ordered Mg0.4Cd0.2Zn0.4S (space group I-4m2) by GW (G0W0 from r2SCAN) => theoretical minimum direct band gap 3.90 eV, quasiparticle weight at the valence band maximum 0.78, Z factor at the conduction band edge 0.82, theoretical Eg (with SOC) 3.88 eV, theoretical smallest same-k valence-to-conduction gap with SOC 3.88 eV
barium cadmium arsenide (Ba3Cd2As4) (space group C2/m) by r2SCAN+rVV10 => solar-weighted absorptance of an optically thick sample 66 %, daylight transmittance of a 10 nm film 36 %, width of the photon-energy range with hyperbolic dispersion 0.02 eV, interband ε2 averaged over 800–2500 nm 1.2
FrK2Ag3Bi2 intermetallic (space group R-3m) by r2SCAN+rVV10 => principal EFG component Vzz at the Ag site -16.6 ×10²¹ V/m², silver electric field gradient (EFG) asymmetry parameter 0.09, principal EFG component Vzz at the Bi site 21.2 ×10²¹ V/m², bismuth electric field gradient (EFG) asymmetry parameter 0.00, Bi quadrupolar coupling constant CQ (absolute value) 216 MHz, highest Bi NQR frequency 36.0 MHz
Ni2Ge (space group P4/nmm) by DFT (r2SCAN) => product of resistivity and electron mean free path along the least favourable axis 34.7 ×10⁻¹⁶ Ω m²
La4SbAs3 (space group Pmmm) by r2SCAN+rVV10 => Fermi-level DOS projected onto La 5d orbitals (per eV per La atom) 0.027, Fermi-level DOS projected onto La 4f orbitals (per eV per La atom) 0.009, Fermi-level DOS projected onto Sb 5s orbitals (per eV per Sb atom) 0.00, Fermi-level DOS projected onto Sb 5p orbitals (per eV per Sb atom) 0.054, Fermi-level DOS projected onto As 4s orbitals (per eV per As atom) 0.00, Fermi-level DOS projected onto As 4p orbitals (per eV per As atom) 0.031
Zr4FeAl intermetallic (space group P4/mcc) by DFT (r2SCAN) => average volume of zirconium atoms by Bader partitioning 19.5 Å^3, average volume of iron atoms by Bader partitioning 20.4 Å^3, average volume of aluminum atoms by Bader partitioning 22.6 Å^3
strontium zirconium fluoride (Sr2ZrF8) (space group C2/m) by r2SCAN shifted to the HSE06 gap => long-wavelength refractive index 1.55, clamped-ion dielectric permittivity ε(∞) 2.39, n(589 nm) 1.56, optical birefringence (λ → ∞) 0.012, birefringence at 589 nm 0.012, V-number 86
Mg2RuIn intermetallic (space group Imm2) by DFT (r2SCAN) => interband ε2 at 3 eV 22, interband ε2 at 5 eV 9.1
Nb1 S4 Se2 V2 (space group P3m1) by r2SCAN+rVV10 => mean atomic volume 19.9 Å³ per atom
Hf2Pt3Zn2 intermetallic (space group C2/m) by DFT (r2SCAN) => enthalpy of formation -0.88 eV atom⁻¹
Y2S (space group P-3m1) by r2SCAN+rVV10 => NN Y–S separation 2.72 Å
Br6 Rb1 Sb1 (space group C2/c) by r2SCAN+rVV10 => average volume of rubidium atoms by Bader partitioning 29.4 Å^3, average volume of antimony atoms by Bader partitioning 15.1 Å^3, average volume of bromine atoms by Bader partitioning 35.6 Å^3
Ag2Al2Te3S (space group C2) by GW (G0W0 from r2SCAN) => theoretical VBM–CBM gap 2.44 eV
silver rhodium fluoride (Ag7RhF12) (space group R-3) by DFT (r2SCAN) => total magnetic moment per atom 0.10 Bohr magnetons per atom
hafnium gallium nitride (Hf3GaN) (space group Cmcm) by DFT (r2SCAN) => theoretical VBM–CBM gap 0.00 eV
lithium thallium zinc oxide (LiTlZn2O4) (space group I-42m) by DFT (r2SCAN) => E_hull 27 meV per atom, cohesive energy (E_coh) 3.68 eV atom⁻¹, ρ 6.66 g/cm3, DFT+SOC formation energy -1.424 eV atom⁻¹